Relaxed structures from a DFT study of Si on Ga's site at the Ga core of the 90° Shockley partial in GaP (F-43m)

They can include metastable forms and reference structures, such as a clean host or a free molecule. Learned potentials proposed many of the starting structures, and made any amorphous part.

The defect in the dipole's cell (Ga287P288Si, charge +3), relaxed in r2SCAN:
576
Lattice="18.8726 -18.9398 0.0166 21.1277 18.9398 -0.0294 0 0 15.4207" pbc="T T T"
P 19.635 -16.178 0.02
Ga 21.831 -15.372 0.026
P 15.072 -13.018 0.015
P 21.741 -13.012 0.015
Ga 17.303 -12.227 0.014
Ga 23.93 -12.181 0.011
P 10.557 -9.867 0.024
P 17.275 -9.86 0.005
P 23.917 -9.835 0.004
Ga 19.505 -9.074 0.004
P 26.157 -6.71 0
Ga 28.375 -5.959 0.017
Ga 8.269 -5.884 0.02
P 28.44 -3.593 0.012
P 34.837 -3.646 -0.007
P 8.186 -3.509 0.025
Ga 3.651 -2.76 0.025
Ga 1.046 0.399 0.028
P 34.081 2.71 0.006
P 7.324 2.791 0.006
Ga 16.02 3.615 -0.009
Ga 36.306 3.559 -0.007
P 22.685 5.925 -0.007
P 29.43 5.86 0.034
P 16.072 5.951 -0.001
Ga 18.284 6.726 -0.007
Ga 24.927 6.705 0
Ga 31.676 6.677 0.002
P 11.668 9.062 -0.012
P 18.297 9.075 -0.001
P 24.959 9.072 -0.001
Ga 13.88 9.822 0.023
Ga 20.509 9.869 -0.007
Ga 27.195 9.861 0.012
P 20.466 12.227 -0.009
P 27.17 12.236 -0.001
Ga 16.052 12.948 -0.008
Ga 22.68 13.017 -0.009
P 22.567 15.377 -0.016
Ga 18.129 16.15 -0.018
P 3.298 -0.405 0.091
Ga 7.567 0.423 0.115
Ga 29.416 3.471 0.087
P 13.853 12.163 0.066
Ga 30.662 -2.893 0.223
Ga 13.399 0.621 0.238
P 31.265 -0.601 0.75
Si 11.161 0.638 1.337
P 33.331 -0.602 1.644
P 11.783 -3.449 1.8
Ga 23.42 0.409 1.842
P 10.573 2.801 1.814
P 16.323 -16.173 1.942
Ga 18.537 -15.371 1.949
P 18.425 -13.013 1.942
P 25.033 -12.975 1.924
Ga 13.912 -12.263 1.943
Ga 20.638 -12.222 1.941
P 13.909 -9.874 1.936
P 20.609 -9.862 1.932
P 27.215 -9.851 1.916
Ga 16.154 -9.083 1.934
Ga 22.82 -9.064 1.932
Ga 29.435 -9.129 1.925
P 29.431 -6.8 1.933
P 16.199 -6.708 1.928
P 22.854 -6.708 1.925
P 9.45 -6.64 1.941
Ga 18.446 -5.925 1.925
Ga 25.07 -5.932 1.924
Ga 11.709 -5.849 1.879
P 18.576 -3.557 1.919
P 25.164 -3.572 1.915
Ga 33.753 -2.923 1.933
Ga 20.826 -2.752 1.912
Ga 27.38 -2.822 1.932
Ga 14.128 -2.726 1.887
P 27.703 -0.463 1.861
P 14.646 -0.399 1.927
P 21.155 -0.398 1.88
Ga 16.851 0.409 1.909
Ga 37.76 0.409 1.904
P 4.063 2.765 1.935
P 17.052 2.765 1.913
P 23.699 2.761 1.903
Ga 32.838 3.428 1.934
Ga 25.981 3.523 1.914
Ga 6.219 3.624 1.907
Ga 19.274 3.566 1.914
Ga 12.736 3.698 1.889
P 32.792 5.832 1.922
P 19.365 5.922 1.919
P 26.055 5.896 1.922
P 12.758 6.011 1.92
Ga 14.983 6.727 1.925
Ga 21.588 6.721 1.921
Ga 8.351 6.758 1.876
P 14.985 9.063 1.945
P 21.616 9.082 1.922
P 28.334 9.062 1.94
Ga 17.192 9.85 1.928
Ga 23.843 9.872 1.925
P 17.151 12.2 1.93
P 23.813 12.238 1.922
Ga 19.35 13.003 1.921
Ga 26.04 13.038 1.928
P 19.238 15.361 1.91
Ga 21.43 16.168 1.912
P 21.12 18.53 1.926
Ga 9.438 -9.043 1.954
Ga 31.628 -6.053 2.037
P 4.823 -3.535 1.957
Ga 7.046 -2.697 1.987
Ga 4.426 0.412 2.006
Ga 28.311 6.669 1.965
P 6.716 -0.341 2.139
P 30.489 2.652 2.066
P 31.588 -3.717 2.172
Ga 29.858 0.364 2.374
P 11.336 -0.315 3.458
Ga 10.727 -2.662 3.745
Ga 26.6 0.385 3.741
Ga 34.302 0.384 3.719
Ga 26.11 -9.104 3.847
P 12.817 -6.644 3.835
P 28.328 -3.767 3.847
P 21.891 -3.555 3.842
P 15.193 -3.529 3.846
Ga 17.488 -2.76 3.846
Ga 24.118 -2.764 3.84
P 17.863 -0.409 3.849
P 24.389 -0.407 3.812
P 36.6 -0.416 3.768
Ga 13.559 0.439 3.795
Ga 20.117 0.408 3.835
P 34.051 2.733 3.841
P 13.766 2.791 3.796
P 20.352 2.764 3.839
P 7.271 2.879 3.85
Ga 36.299 3.548 3.832
Ga 15.981 3.572 3.829
Ga 22.599 3.563 3.835
Ga 9.449 3.668 3.778
P 16.053 5.92 3.849
P 22.697 5.927 3.844
P 9.466 5.997 3.783
Ga 18.271 6.708 3.844
Ga 24.941 6.714 3.848
Ga 11.665 6.764 3.841
P 24.978 9.089 3.849
Ga 20.502 9.861 3.85
P 20.462 12.219 3.848
P 27.221 12.288 3.85
Ga 22.676 13.012 3.847
P 22.561 15.372 3.841
Ga 18.127 16.168 3.829
P 19.649 -16.177 3.876
Ga 21.847 -15.373 3.881
P 15.067 -13.028 3.867
P 21.741 -13.019 3.87
Ga 17.299 -12.233 3.867
Ga 23.936 -12.218 3.863
P 10.558 -9.873 3.876
P 17.276 -9.868 3.861
P 23.904 -9.87 3.858
Ga 19.505 -9.079 3.859
Ga 12.792 -9.044 3.857
P 26.115 -6.767 3.851
P 19.546 -6.714 3.852
Ga 28.335 -6.086 3.86
Ga 15.086 -5.904 3.851
Ga 21.771 -5.917 3.851
Ga 8.336 -5.791 3.874
P 34.843 -3.621 3.877
P 8.354 -3.364 3.875
Ga 3.64 -2.766 3.878
P 3.326 -0.404 3.908
Ga 1.083 0.404 3.866
P 27.073 2.714 3.868
P 29.425 5.855 3.919
Ga 31.677 6.667 3.858
P 11.663 9.089 3.852
P 18.29 9.06 3.851
Ga 13.887 9.811 3.879
Ga 27.219 9.895 3.86
P 13.87 12.142 3.923
Ga 16.052 12.963 3.863
Ga 29.402 3.465 3.985
Ga 30.444 -2.922 4.101
Ga 7.689 0.575 4.123
P 29.876 -0.615 4.644
Ga 9.945 0.651 5.114
P 27.799 -0.606 5.509
P 33.423 -0.468 5.693
Ga 37.731 0.4 5.709
P 10.519 2.861 5.68
Ga 12.705 3.623 5.688
Ga 8.363 6.743 5.731
P 16.303 -16.179 5.792
Ga 18.526 -15.381 5.8
P 18.417 -13.021 5.798
P 25.038 -12.974 5.801
Ga 13.945 -12.223 5.795
Ga 20.633 -12.23 5.797
P 20.603 -9.869 5.79
P 27.22 -9.858 5.771
P 13.924 -9.847 5.782
Ga 16.166 -9.071 5.786
Ga 22.814 -9.075 5.784
Ga 29.433 -9.113 5.8
Ga 9.439 -9.043 5.803
P 29.431 -6.779 5.807
P 16.206 -6.702 5.775
P 22.843 -6.721 5.781
P 9.45 -6.639 5.799
Ga 25.059 -5.96 5.779
Ga 18.452 -5.923 5.779
Ga 11.7 -5.83 5.771
P 4.815 -3.555 5.795
P 18.581 -3.558 5.771
P 25.131 -3.607 5.776
P 11.753 -3.413 5.764
Ga 27.342 -2.914 5.758
Ga 14.088 -2.762 5.793
Ga 20.831 -2.754 5.772
Ga 33.734 -2.833 5.789
Ga 7.035 -2.717 5.799
P 14.491 -0.403 5.764
P 21.147 -0.4 5.775
Ga 16.795 0.413 5.761
Ga 23.385 0.419 5.76
P 4.069 2.77 5.798
P 17.027 2.765 5.765
P 23.68 2.769 5.773
Ga 32.921 3.537 5.806
Ga 6.232 3.626 5.796
Ga 19.268 3.561 5.765
Ga 25.948 3.551 5.771
P 19.359 5.918 5.772
P 26.044 5.916 5.783
P 32.841 5.905 5.784
P 12.754 5.957 5.754
Ga 14.969 6.713 5.773
Ga 21.588 6.713 5.771
Ga 28.298 6.695 5.821
P 14.981 9.051 5.804
P 21.614 9.074 5.776
P 28.33 9.079 5.795
Ga 17.192 9.835 5.778
Ga 23.843 9.862 5.777
P 17.158 12.184 5.78
P 23.81 12.227 5.773
Ga 19.351 13.008 5.773
Ga 26.036 13.023 5.774
P 19.238 15.37 5.761
Ga 21.433 16.175 5.766
P 21.125 18.538 5.751
Ga 31.637 -6.043 5.863
P 31.606 -3.703 5.948
P 6.547 -0.391 5.925
Ga 4.328 0.41 5.865
P 30.685 2.699 5.926
Ga 31.285 0.405 6.231
P 10.046 -0.325 7.431
Ga 10.443 -2.685 7.649
P 24.541 -0.408 7.626
Ga 26.852 0.388 7.579
Ga 34.538 0.37 7.575
Ga 9.462 3.675 7.608
P 19.645 -16.176 7.73
Ga 21.844 -15.372 7.736
P 15.071 -13.016 7.726
P 21.747 -13.013 7.725
Ga 17.302 -12.225 7.727
Ga 23.937 -12.184 7.718
P 10.556 -9.864 7.733
P 17.275 -9.858 7.72
P 23.92 -9.838 7.712
Ga 12.797 -9.06 7.71
Ga 19.504 -9.074 7.717
Ga 26.133 -9.067 7.699
P 12.833 -6.672 7.686
P 19.543 -6.708 7.712
P 26.159 -6.716 7.707
Ga 28.375 -5.96 7.727
Ga 8.277 -5.88 7.73
Ga 15.096 -5.924 7.706
Ga 21.772 -5.916 7.709
P 15.222 -3.552 7.698
P 28.439 -3.594 7.722
P 34.836 -3.647 7.703
P 8.207 -3.503 7.733
P 21.895 -3.55 7.704
Ga 3.663 -2.757 7.734
Ga 17.498 -2.768 7.699
Ga 24.128 -2.755 7.699
P 17.819 -0.412 7.696
P 36.744 -0.424 7.667
Ga 1.059 0.401 7.739
Ga 20.067 0.408 7.688
Ga 13.87 0.635 7.703
P 27.11 2.733 7.673
P 34.081 2.711 7.716
P 7.332 2.793 7.709
P 20.333 2.761 7.697
P 13.746 2.911 7.678
Ga 16.01 3.613 7.693
Ga 22.582 3.567 7.698
Ga 36.306 3.56 7.704
P 16.057 5.947 7.705
P 22.684 5.925 7.704
P 29.43 5.861 7.744
P 9.459 5.997 7.662
Ga 11.671 6.728 7.683
Ga 18.279 6.72 7.701
Ga 24.928 6.706 7.711
Ga 31.676 6.679 7.712
P 11.671 9.057 7.698
P 18.293 9.07 7.709
P 24.96 9.074 7.709
Ga 13.88 9.82 7.733
Ga 20.507 9.866 7.703
Ga 27.197 9.864 7.723
P 20.467 12.226 7.701
P 27.176 12.241 7.709
Ga 16.052 12.946 7.703
Ga 22.683 13.018 7.701
P 22.575 15.38 7.694
Ga 18.127 16.149 7.692
P 3.32 -0.401 7.803
Ga 7.677 0.434 7.797
Ga 29.416 3.471 7.798
P 13.854 12.162 7.777
Ga 30.661 -2.894 7.933
P 31.264 -0.602 8.46
P 33.33 -0.602 9.354
Ga 10.62 0.64 9.441
P 11.753 -3.463 9.528
P 25.038 -12.975 9.634
P 13.906 -9.868 9.645
P 20.612 -9.864 9.642
P 27.216 -9.847 9.625
Ga 16.151 -9.078 9.648
Ga 22.824 -9.068 9.641
Ga 29.438 -9.131 9.636
P 29.432 -6.801 9.642
P 16.192 -6.7 9.647
P 22.856 -6.711 9.635
Ga 11.699 -5.86 9.596
Ga 18.442 -5.922 9.639
Ga 25.073 -5.938 9.633
P 18.566 -3.553 9.638
P 25.167 -3.577 9.626
Ga 33.753 -2.923 9.643
Ga 14.08 -2.764 9.597
Ga 20.82 -2.752 9.627
Ga 27.381 -2.823 9.643
P 27.706 -0.464 9.573
P 21.134 -0.398 9.608
Ga 16.788 0.412 9.623
Ga 23.407 0.407 9.56
Ga 37.76 0.41 9.611
P 4.075 2.766 9.645
P 17.02 2.764 9.624
P 23.694 2.758 9.614
P 10.487 2.928 9.583
Ga 32.838 3.429 9.644
Ga 25.979 3.521 9.625
Ga 6.232 3.625 9.624
Ga 19.258 3.563 9.623
P 32.792 5.834 9.632
P 19.355 5.918 9.63
P 26.052 5.894 9.633
P 12.75 5.978 9.627
Ga 14.973 6.716 9.641
Ga 21.583 6.719 9.631
Ga 8.352 6.763 9.589
P 21.614 9.08 9.633
Ga 17.188 9.843 9.639
Ga 23.843 9.873 9.635
P 17.15 12.195 9.64
P 23.817 12.241 9.631
Ga 19.349 13.001 9.63
Ga 26.046 13.043 9.638
P 19.239 15.359 9.619
Ga 21.432 16.167 9.62
P 21.119 18.528 9.628
P 16.326 -16.172 9.65
Ga 18.541 -15.371 9.657
P 18.428 -13.013 9.651
Ga 13.911 -12.258 9.653
Ga 20.642 -12.223 9.651
Ga 9.435 -9.047 9.665
P 9.443 -6.647 9.655
Ga 31.629 -6.053 9.748
P 4.837 -3.526 9.666
Ga 7.066 -2.688 9.694
P 14.498 -0.402 9.65
Ga 4.471 0.417 9.707
Ga 12.709 3.654 9.652
Ga 28.309 6.666 9.676
P 14.98 9.054 9.656
P 28.331 9.059 9.651
P 6.795 -0.32 9.835
P 30.49 2.652 9.776
P 31.589 -3.718 9.882
Ga 29.859 0.363 10.085
P 11.293 -0.4 11.405
Ga 34.302 0.385 11.428
Ga 24.119 -2.768 11.548
Ga 10.701 -2.726 11.509
P 24.39 -0.411 11.52
P 36.601 -0.417 11.476
Ga 20.054 0.407 11.548
Ga 26.6 0.383 11.45
P 34.051 2.734 11.55
P 13.746 2.783 11.545
P 20.335 2.76 11.547
Ga 36.299 3.549 11.539
Ga 22.588 3.558 11.543
P 9.454 6.043 11.523
P 22.561 15.371 11.549
Ga 18.128 16.168 11.538
P 19.652 -16.177 11.583
Ga 21.85 -15.374 11.591
P 15.067 -13.027 11.575
P 21.743 -13.02 11.579
Ga 17.299 -12.233 11.575
Ga 23.939 -12.22 11.575
P 10.556 -9.875 11.587
P 17.276 -9.867 11.57
P 23.906 -9.872 11.568
Ga 19.505 -9.079 11.568
Ga 26.111 -9.106 11.561
Ga 12.79 -9.044 11.57
P 26.117 -6.77 11.562
P 19.546 -6.715 11.561
P 12.81 -6.645 11.554
Ga 28.337 -6.087 11.569
Ga 15.074 -5.887 11.569
Ga 21.772 -5.919 11.56
Ga 8.326 -5.806 11.591
P 28.33 -3.768 11.557
P 21.891 -3.558 11.551
P 34.843 -3.621 11.587
P 15.163 -3.502 11.571
P 8.335 -3.384 11.599
Ga 3.641 -2.765 11.584
Ga 17.461 -2.752 11.558
P 3.329 -0.403 11.592
P 17.764 -0.395 11.588
Ga 1.086 0.404 11.562
Ga 13.494 0.441 11.608
P 27.073 2.712 11.577
P 7.266 2.892 11.581
Ga 15.967 3.566 11.559
Ga 9.424 3.731 11.554
P 16.044 5.915 11.564
P 22.69 5.922 11.553
P 29.424 5.854 11.63
Ga 18.264 6.703 11.559
Ga 24.935 6.71 11.557
Ga 31.677 6.666 11.569
Ga 11.668 6.759 11.557
P 11.667 9.086 11.561
P 18.287 9.056 11.562
P 24.973 9.084 11.559
Ga 13.888 9.81 11.592
Ga 20.5 9.858 11.56
Ga 27.214 9.888 11.571
P 13.871 12.142 11.633
P 20.461 12.218 11.557
P 27.213 12.28 11.562
Ga 16.052 12.963 11.573
Ga 22.675 13.011 11.556
Ga 29.402 3.464 11.695
Ga 30.446 -2.922 11.811
Ga 7.713 0.596 11.877
P 29.878 -0.615 12.354
Ga 9.921 0.62 12.998
P 27.801 -0.607 13.218
P 33.425 -0.468 13.403
Ga 37.733 0.399 13.415
P 10.524 2.856 13.408
P 16.302 -16.18 13.499
Ga 18.525 -15.382 13.507
P 18.417 -13.022 13.505
P 25.032 -12.971 13.519
Ga 13.946 -12.225 13.504
Ga 20.633 -12.231 13.505
P 20.604 -9.871 13.498
P 13.925 -9.85 13.492
P 27.217 -9.848 13.495
Ga 16.165 -9.068 13.494
Ga 22.815 -9.076 13.493
Ga 29.434 -9.112 13.509
Ga 9.437 -9.05 13.515
P 29.431 -6.779 13.517
P 16.205 -6.698 13.482
P 22.844 -6.722 13.49
P 9.445 -6.649 13.515
Ga 25.06 -5.96 13.489
Ga 18.45 -5.92 13.485
Ga 11.698 -5.847 13.501
P 4.801 -3.56 13.507
P 18.575 -3.555 13.473
P 25.133 -3.608 13.485
P 11.748 -3.442 13.509
Ga 27.343 -2.914 13.468
Ga 20.825 -2.755 13.476
Ga 33.735 -2.832 13.499
Ga 7.012 -2.714 13.514
Ga 14.066 -2.698 13.526
P 21.133 -0.401 13.467
Ga 16.666 0.411 13.533
Ga 23.376 0.417 13.459
P 4.056 2.767 13.513
P 17.022 2.756 13.483
P 23.676 2.767 13.478
Ga 25.945 3.549 13.478
Ga 32.921 3.536 13.516
Ga 6.217 3.628 13.522
Ga 12.717 3.621 13.468
Ga 19.258 3.553 13.477
P 19.355 5.913 13.484
P 26.041 5.913 13.492
P 32.842 5.904 13.494
P 12.754 5.957 13.472
Ga 14.97 6.711 13.496
Ga 21.583 6.709 13.482
Ga 28.295 6.691 13.531
Ga 8.355 6.756 13.472
P 14.982 9.051 13.516
P 21.611 9.071 13.486
P 28.327 9.075 13.506
Ga 17.191 9.836 13.491
Ga 23.839 9.858 13.487
P 17.158 12.184 13.49
P 23.804 12.223 13.483
Ga 19.351 13.008 13.483
Ga 26.029 13.018 13.486
P 19.238 15.37 13.47
Ga 21.432 16.175 13.474
P 21.128 18.539 13.452
Ga 31.638 -6.042 13.573
P 6.496 -0.39 13.623
P 14.347 -0.333 13.64
Ga 4.295 0.402 13.564
P 30.685 2.699 13.636
P 31.607 -3.702 13.658
Ga 31.286 0.405 13.941
P 9.817 -0.339 15.231
P 24.54 -0.407 15.325
Ga 26.851 0.388 15.284
Ga 34.54 0.369 15.285
Ga 9.473 3.643 15.335
Ga 12.8 -9.068 15.423
Ga 26.129 -9.059 15.417
P 12.842 -6.685 15.402
P 19.544 -6.709 15.417
Ga 15.1 -5.917 15.414
Ga 21.772 -5.915 15.416
P 15.227 -3.549 15.399
P 21.895 -3.549 15.407
Ga 17.5 -2.764 15.405
Ga 24.127 -2.754 15.405
Ga 10.419 -2.692 15.368
P 17.835 -0.412 15.389
P 36.749 -0.423 15.377
Ga 20.072 0.408 15.385
P 27.109 2.733 15.381
P 20.339 2.761 15.404
P 13.809 2.902 15.406
Ga 22.584 3.566 15.405
P 9.463 5.974 15.386
Ga 11.668 6.734 15.396
